DFT results

formula	space group	method	magnetization M [μB per atom]
orthorhombic Cu2HgSiO4	Pmn21	HSE	0.00
rhombohedral Y4N3	R-3m	r2SCAN+rVV10	0.00